When the initial uptake of bis(ethylcyclopentadienyl)ruthenium after the inhibitor (dimethylamino)trimethylsilane (100 Pa; a layer with a one-molecule gap in each cell wherever it stays, which leaves SiOCH with none) on bare Cu(111) versus methylated amorphous SiO2 (a model of SiOCH), with 2.8 Si-CH3 and 1.4 OH per nm² (precursor at 10 Pa) is calculated with transition-state theory on optB88-vdW//r2SCAN+rVV10 (no better than guessing on published processes) (remark: r2SCAN+rVV10 missed its lab check on sticking probabilities; first steps on ideal surfaces, not a film's selectivity; one patch of a glass that a learned potential made; the limits are for a further step that takes 1 s or no time; the slab may have a lower form; this approach missed its lab check on selectivity; uptake on Cu(111) may be too high; uptake on SiOCH may be too high), the lower limit of log_10[R_uptake(Cu(111))/R_uptake(SiOCH)] at 150 °C is 9.4, the lower limit of log_10[R_uptake(Cu(111))/R_uptake(SiOCH)] at 250 °C is 9.8, the lower limit of log_10[R_uptake(Cu(111))/R_uptake(SiOCH)] at 350 °C is 7.6, the upper limit of log10 of the uptake rate on Cu(111) over that on SiOCH at 150 °C is 18.1, the upper limit of log10 of the uptake rate on Cu(111) over that on SiOCH at 250 °C is 13.2 and the upper limit of log10 of the uptake rate on Cu(111) over that on SiOCH at 350 °C is 10.4.